DFT results

Q: What does r2SCAN give for Ni₃B (space group #62)?
A: The interband ε2 (3 eV) is 11 and the interband ε2 (5 eV) is 6.9.

Task: estimate the r2SCAN result for ScMnPt₆ (space group #123).
Answer: interband ε2 (0.5 eV) 45, interband ε2 (0.75 eV) 41, interband ε2 (1 eV) 34, interband ε2 (1.25 eV) 30, interband ε2 (1.5 eV) 25 and interband ε2 (2 eV) 27

Q: What does r2SCAN give for Ca₂CuZn (space group #38)?
A: The interband ε2 (0.5 eV) is 69, the interband ε2 (0.75 eV) is 44, the interband ε2 (1 eV) is 19, the interband ε2 (1.25 eV) is 19, the interband ε2 (1.5 eV) is 12 and the interband ε2 (2 eV) is 7.7.

Task: estimate the r2SCAN result for MnNiRh₄Ga₂ (space group #123).
Answer: interband ε2 (0.5 eV) 14, interband ε2 (0.75 eV) 21, interband ε2 (1 eV) 30, interband ε2 (1.25 eV) 37, interband ε2 (1.5 eV) 32 and interband ε2 (2 eV) 24

Task: estimate the r2SCAN result for WMo₃ (space group #225).
Answer: interband ε2 (0.5 eV) 42, interband ε2 (0.75 eV) 27, interband ε2 (1 eV) 24, interband ε2 (1.25 eV) 20, interband ε2 (1.5 eV) 22 and interband ε2 (2 eV) 27

Q: What does r2SCAN give for AuIr₅S₈ (space group #216)?
A: The interband ε2 (3 eV) is 13 and the interband ε2 (5 eV) is 8.6.

Q: What does r2SCAN+rVV10 give for Ti2IrS6 (space group C2/m)?
A: The interband ε2 (3 eV) is 8.4 and the interband ε2 (5 eV) is 9.5.

Q: What does r2SCAN give for Cs₂RbCdF₆ (space group #225)?
A: The interband ε2 (3 eV) is 0.00 and the interband ε2 (5 eV) is 0.00.

Task: estimate the r2SCAN result for CaCu₉In₂ (space group #166).
Answer: interband ε2 (0.5 eV) 150, interband ε2 (0.75 eV) 90, interband ε2 (1 eV) 55, interband ε2 (1.25 eV) 30, interband ε2 (1.5 eV) 20 and interband ε2 (2 eV) 14

Task: estimate the r2SCAN result for Er₃Ni₆Ga₂ (space group #229).
Answer: interband ε2 (3 eV) 10 and interband ε2 (5 eV) 6.0

Task: estimate the r2SCAN result for La₃Pt₈In (space group #160).
Answer: interband ε2 (0.5 eV) 73, interband ε2 (0.75 eV) 41, interband ε2 (1 eV) 27, interband ε2 (1.25 eV) 25, interband ε2 (1.5 eV) 25 and interband ε2 (2 eV) 23

Q: What does r2SCAN give for SrZnSi (space group P-6m2)?
A: The interband ε2 (3 eV) is 8.6 and the interband ε2 (5 eV) is 6.2.

Q: What does r2SCAN give for Ca₂Y₂Zn₃ (space group #166)?
A: The interband ε2 (3 eV) is 9.1 and the interband ε2 (5 eV) is 4.5.

Task: estimate the r2SCAN result for Ag₂CuAl (space group #99).
Answer: interband ε2 (0.5 eV) 24, interband ε2 (0.75 eV) 44, interband ε2 (1 eV) 27, interband ε2 (1.25 eV) 28, interband ε2 (1.5 eV) 22 and interband ε2 (2 eV) 12

Task: estimate the r2SCAN+rVV10 result for Sb8Te9 (space group R-3m).
Answer: interband ε2 (0.5 eV) 18, interband ε2 (0.75 eV) 25, interband ε2 (1 eV) 34, interband ε2 (1.25 eV) 46, interband ε2 (1.5 eV) 59 and interband ε2 (2 eV) 56

Task: estimate the r2SCAN result for Ca₂ZnGa₂ (space group #12).
Answer: interband ε2 (0.5 eV) 47, interband ε2 (0.75 eV) 29, interband ε2 (1 eV) 22, interband ε2 (1.25 eV) 23, interband ε2 (1.5 eV) 23 and interband ε2 (2 eV) 17

Q: What does r2SCAN give for Y₃Rh₉Sn₃As₂ (space group #189)?
A: The interband ε2 (3 eV) is 14 and the interband ε2 (5 eV) is 8.8.

Q: What does r2SCAN give for La₂CuZn (space group #123)?
A: The interband ε2 (3 eV) is 7.8 and the interband ε2 (5 eV) is 7.2.

Task: estimate the r2SCAN result for BaRhPtIn2 (space group P4/nmm).
Answer: interband ε2 (0.5 eV) 57, interband ε2 (0.75 eV) 38, interband ε2 (1 eV) 35, interband ε2 (1.25 eV) 29, interband ε2 (1.5 eV) 24 and interband ε2 (2 eV) 16

Q: What does r2SCAN give for Ba2Mg3In5 (space group P-4m2)?
A: The interband ε2 (3 eV) is 13 and the interband ε2 (5 eV) is 3.6.

Task: estimate the r2SCAN result for Ti₂Pd₂Zn (space group #127).
Answer: interband ε2 (3 eV) 8.8 and interband ε2 (5 eV) 13

Task: estimate the r2SCAN result for Hf₄SiC₂As (space group #187).
Answer: interband ε2 (0.5 eV) 54, interband ε2 (0.75 eV) 33, interband ε2 (1 eV) 23, interband ε2 (1.25 eV) 21, interband ε2 (1.5 eV) 24 and interband ε2 (2 eV) 18

Q: What does r2SCAN give for VIr3 (space group Pmmn)?
A: The interband ε2 (0.5 eV) is 30, the interband ε2 (0.75 eV) is 36, the interband ε2 (1 eV) is 47, the interband ε2 (1.25 eV) is 57, the interband ε2 (1.5 eV) is 50 and the interband ε2 (2 eV) is 49.

Task: estimate the r2SCAN result for Sc₆RhTe₂ (space group #189).
Answer: interband ε2 (0.5 eV) 59, interband ε2 (0.75 eV) 38, interband ε2 (1 eV) 30, interband ε2 (1.25 eV) 28, interband ε2 (1.5 eV) 22 and interband ε2 (2 eV) 13